At the HISS level, a single Cl-for-O substitution in amorphous-phase InGaZnO4 (mean over sites) (remark: a learned potential made the glass; not checked against measurements; some of its traps are shallow in r2SCAN, and may ionise in a larger cell) shows a transition level below conduction band (+1/-1) of -0.42 eV. At the HSE06 (relaxed in HSE06) level, the nitrogen-on-oxygen substitutional defect in amorphous indium-gallium-zinc oxide (In:Ga:Zn molar ratio of 5:1:6) (at an O site originally bonded to Ga at 1.83 Å, Zn at 1.90 Å, In at 2.20 Å) (remark: a learned potential made the glass; not checked against measurements, and a related check on crystals missed; the RPA puts such levels lower in energy; one site in one model) shows a transition level below conduction band (+1/-1) of 0.03 eV. At the HSE06 (relaxed in HSE06) level, the nitrogen-on-oxygen substitutional defect in amorphous indium-gallium-zinc oxide (In:Ga:Zn molar ratio of 3:2:1) (at an O site originally bonded to Ga at 1.86 Å, Ga at 1.95 Å, In at 2.15 Å) (remark: a learned potential made the glass; not checked against measurements, and a related check on crystals missed; the RPA puts such levels lower in energy; one site in one model) shows a transition level below conduction band (+1/-1) of 0.65 eV. According to HSE06, interstitial oxygen in amorphous indium gallium zinc oxide (In:Ga:Zn = 2:1:2) (at a site where it rests at charge 0 as a peroxide ion, with O bonded to Zn at 1.99 Å, Zn at 1.99 Å, and O bonded to Zn at 1.96 Å, In at 2.24 Å) (remark: a learned potential made the glass; not checked against measurements, and a related check on crystals missed; the RPA puts such levels lower in energy; one site in one model) has a transition level below conduction band (0/-2) of 0.55 eV.